Compound	Space group	Case	Theory	Remark	Result
ZrB2	P6/mmm	La migration by the vacancy mechanism, on Zr's site, paired with a vacancy of Zr, rich limits set by the pure elements or spontaneous vacancies, ignoring other compounds	optB86b-vdW on r2SCAN geometries	the same calculation in r2SCAN missed its lab check; may not be converged with the cell's size; diffusion in real samples may be far faster	E$_{a}$ for diffusion, equilibrium c$_{v}$, Zr-rich 11.15 eV; E$_{a}$ for diffusion, equilibrium c$_{v}$, B-rich 7.99 eV
MoN	Pnma	tantalum diffusing by the vacancy mechanism, on the Mo site, paired with a V_Mo, axes b < c < a, rich limits from the pure elements or spontaneous vacancy formation, competing phases ignored	r2SCAN	this method missed its lab check; the perfect host can distort, which makes this less sure; a lower path may be missing; diffusion in real samples may be far faster	E$_{a}$ for diffusion, equilibrium c$_{v}$, Mo-rich 3.68 eV; E$_{a}$ for diffusion, equilibrium c$_{v}$, N-rich 2.65 eV
RuTi	Pm-3m	chromium diffusing by the vacancy mechanism, at a Ti lattice site with a paired Ti vacancy, rich limits bounded by the pure elements or by spontaneously forming vacancies, no competing compounds included	PBEsol on r2SCAN geometries	the same calculation in r2SCAN missed its lab check; an upper bound; diffusion in real samples may be far faster	E$_{a}$ for diffusion, equilibrium c$_{v}$, Ru-rich 4.83 eV; E$_{a}$ for diffusion, equilibrium c$_{v}$, Ti-rich 6.34 eV
NiAl	Pm-3m	cadmium diffusing by the vacancy mechanism, at a Ni lattice site with a paired Ni vacancy, rich limits bounded by the pure elements or by spontaneously forming vacancies, no competing compounds included	RPBE on r2SCAN geometries	the same calculation in r2SCAN missed its lab check; an upper bound; diffusion in real samples may be far faster	E$_{a}$ for diffusion, equilibrium c$_{v}$, Ni-rich 3.33 eV; E$_{a}$ for diffusion, equilibrium c$_{v}$, Al-rich 2.28 eV